Computed values

Calculations on a N_i^0 center in tetragonal FeRh4 (I4/mmm, no. 139) (25-site supercell) with DFT (r2SCAN) (remark: not the ground state) yield a maximum change in position of a host atom of 0.182 Å.
With DFT (r2SCAN), we obtain for a neutral In interstitial in InAl5PAs5 (P1) (36-atom cell) a maximum change in position of a host atom of 0.285 Å.
Calculations on a H_i^0 center in cubic MnRu2As (Fm-3m, no. 225) (32-site supercell) with DFT (r2SCAN) yield a maximum change in position of a host atom of 0.151 Å.
Calculations on a neutral Pt-on-Mg antisite in MgHfPt2Bi2 (Fdd2) (24-atom cell) with DFT (r2SCAN) yield a maximum change in position of a host atom of 0.143 Å.
Calculations on a H_i^0 center in triclinic ordered W0.5Mo0.5S0.25Te1.75 (P1, no. 1) (24-site supercell) with r2SCAN+rVV10 yield a maximum change in position of a host atom of 0.314 Å.
Calculations on a H_i^0 center in orthorhombic Mn2FePdNi8 (Amm2, no. 38) (24-site supercell) with DFT (r2SCAN) yield a maximum change in position of a host atom of 0.094 Å.
Calculations on a N_i^0 center in cubic LaMnAl3 (Pm-3m, no. 221) (40-site supercell) with DFT (r2SCAN) yield a maximum change in position of a host atom of 0.283 Å.
With DFT (r2SCAN), we obtain for a F_i^0 center in trigonal ordered Cd0.5Zn0.5S0.125Se0.875 (P3m1, no. 156) (48-site supercell) a maximum change in position of a host atom of 0.226 Å.
With DFT (r2SCAN), we obtain for an O_i^0 center in orthorhombic CaTi2IrO8 (Cmmm, no. 65) (24-site supercell) a maximum change in position of a host atom of 0.512 Å.
Calculations on a H_i^0 center in hexagonal Ti7Co3 (P63mc, no. 186) (40-site supercell) with DFT (r2SCAN) yield a maximum change in position of a host atom of 0.058 Å.
Calculations on an O_i^0 center in trigonal NaInTiF6 (P312, no. 149) (27-site supercell) with DFT (r2SCAN) yield a maximum change in position of a host atom of 1.606 Å.
With DFT (r2SCAN), we obtain for a Cu_i^0 center in rhombohedral Ni5O8 (R-3m, no. 166) (26-site supercell) (remark: doubtful) a maximum change in position of a host atom of 0.226 Å.